First-principles data

CuScZnZr (F-43m, no. 216) | DFT-r2SCAN | site-projected magnetic moment of Sc 0.25 μB | site-projected magnetic moment of Zr 0.35 μB | site-projected magnetic moment of Cu 0.08 μB
Cu$_2$MgSnTe$_4$ (I-4, no. 82) | r2SCAN+rVV10 shifted to the HSE06 gap | refractive index for 589 nm light polarised normal to the c axis 2.76 | refractive index at 589 nm for light polarized along c 2.71
Ba$_2$InSe$_4$ (P-1, no. 2) | r2SCAN+rVV10 | electron density-of-states effective mass 2.0 m_0 | conduction-band effective DOS at 300 K 7e+19 cm^-3 | energy separation between the two lowest conduction bands 0.00 eV | hole eff. mass 2.1 m_0 | valence-band density-of-states effective mass 3.7 m_0 | hole effective density of states (Nv) at 300 K 1.8e+20 cm^-3
Mn$_4$PdTi$_5$ (P4/mmm, no. 123) | DFT-r2SCAN (remark: metallic, and in good metals electrons carry most of the heat) | B/G 1.74 | longitudinal sound velocity 5.71 km s⁻¹ | transverse wave speed c$_T$ 3.25 km s⁻¹ | average sound velocity 3.62 km s⁻¹ | Debye temperature 448 K | minimum phonon thermal conductivity 1.2 W m-1 K-1
InNi$_2$Sn$_4$Y$_4$ (C2/m, no. 12) | DFT-r2SCAN | ε″ (interband, 0.5 eV) 34 | ε″ (interband, 0.75 eV) 29 | ε″ (interband, 1 eV) 31 | ε″ (interband, 1.25 eV) 24 | ε″ (interband, 1.5 eV) 22 | ε″ (interband, 2 eV) 19
Ca$_5$Ni$_3$ (I4/mcm, no. 140) | DFT-r2SCAN | ρλ along the worst axis 39.9 ×10⁻¹⁶ Ω m²
Ca$_2$CrO$_6$Ti (P2$_1$/c, no. 14) | r2SCAN+U | B/G 1.74 | longitudinal sound velocity 8.98 km s⁻¹ | transverse wave speed c$_T$ 5.12 km s⁻¹ | average sound velocity 5.69 km s⁻¹ | Debye temperature 766 K | minimum phonon thermal conductivity 2.2 W m-1 K-1
Na$_3$Pu$_2$Te$_6$Y (C2/m, no. 12) | DFT-HSE06 | theoretical band gap E$_g$ 1.7 eV
Ba$_2$InO$_4$ (I4/mmm, no. 139) | DFT-r2SCAN | site-projected magnetic moment of In 0.04 μB
Na$_4$Np$_3$PuS$_8$ (R-3m, no. 166) | r2SCAN shifted to the HSE06 gap | refractive index n (λ → ∞) 2.56 | ion-clamped dielectric constant 6.54 | refractive index n (λ = 589 nm) 2.59 | birefringence in the long-wavelength limit 0.551 | optical anisotropy Δn (589 nm) 0.619 | absorption threshold for vertical transitions at α = 1 μm⁻¹ 1.41 eV
AcCs$_4$Se$_8$U$_3$ (R-3m, no. 166) | r2SCAN+rVV10 | occupation n_5f per U atom 3.2 | band center ε_5f − E$_{VBM}$ of occupied U states -0.31 eV | occupation n_4p per Se atom 4.8 | band center ε_4p − E$_{VBM}$ of occupied Se states -3.35 eV
H$_3$O$_8$TiY$_3$ (P2$_1$/m, no. 11) | DFT-HSE06 | theoretical E$_g$^dir 5.82 eV | theoretical E$_g$ (with SOC) 5.79 eV
CCuZr$_3$ (Cmcm, no. 63) | DFT-r2SCAN (remark: metallic, and in good metals electrons carry most of the heat) | electronic contribution to the thermal conductivity (WF law, PBEsol, 300 K) 18 W m-1 K-1 | B/G 2.02 | longitudinal sound velocity 5.83 km s⁻¹ | transverse wave speed c$_T$ 3.18 km s⁻¹ | average sound velocity 3.55 km s⁻¹ | Debye temperature 409 K | minimum phonon thermal conductivity 1.0 W m-1 K-1
Rb2TlGeBr5 (Cmc21) | r2SCAN+rVV10 | Ge–Br nearest-neighbor distance 2.50 angstrom | Tl–Br nearest-neighbor distance 3.08 angstrom | Rb–Br nearest-neighbor distance 3.36 angstrom
Ca3Mg2Cu7 (R-3m) | DFT-r2SCAN | density of states at the Fermi energy 0.51 per eV per atom
BiCoIrO$_6$ (P4$_2$nm, no. 102) | r2SCAN+U | electric field gradient V$_{zz}$ at Bi 20.6 ×10²¹ V/m² | electric field gradient asymmetry η at the bismuth nucleus 0.30 | Bi NQCC (absolute value) 210 MHz | highest-frequency Bi NQR line 34.8 MHz | electric field gradient V$_{zz}$ at Co -11.0 ×10²¹ V/m² | electric field gradient asymmetry η at the cobalt nucleus 0.06